Calculated properties

Ga4AlNP4 (space group R3m) was studied in PBEsol0, where its theoretical band gap equals 1.5 eV. Within HSE06@PBE, SrLaZnNbO6 (space group F-43m) is found to have a theoretical band gap of 5.3 eV. SrTiGeO5 (space group P21/c) (-1.2% equibiaxial strain in (001)) was studied in PBEsol, where its theoretical band gap equals 3.0 eV. α-HScO2 (space group Pnma) was studied in rSCAN, where its theoretical band gap equals 5.2 eV. ordered Sn0.25Si0.75 (space group P3m1) was studied in LDA (remark: doubtful: so small a gap may close between the k-points), where its theoretical band gap equals 0.0 eV. BaCaTi2O6 (space group Fm-3m) (lattice parameters set to BaSrTi2O6 values) was studied in PBE, where its theoretical band gap equals 1.8 eV. GeY2S4 (space group I-4m2) was studied in LDA, where its theoretical band gap equals 1.0 eV. tetragonal PbTiO3 (space group P4mm) (+1% biaxial strain in the (001) plane) was studied in GW (G₀W₀@LDA), where its theoretical band gap equals 3.1 eV.